Simulation summary

| formula | symmetry | functional | mean bond length at the C site for 4-fold coordination [Å] |
|---|---|---|---|
| triclinic Si₃GeCSn | P1, triclinic | PBEsol | 2.011 |
| triclinic Ge₃CSi₁₆ | P1, triclinic | PBE | 2.005 |
| monoclinic SnC₂Si₅ | Cm, monoclinic | r2SCAN | 1.884 |
| orthorhombic SiC₃ | Imm2, orthorhombic | r2SCAN | 1.700 |